Al1 La5 (Cmmm); HSE; theoretical bandgap energy 0.00 eV
Rh5Pt (P4/mmm), on the lattice of Pd5Pt; PET-OMAD-S (machine-learned potential) (remark: without LO-TO splitting); maximum zone-center phonon frequency (no LO-TO splitting) 192 1/cm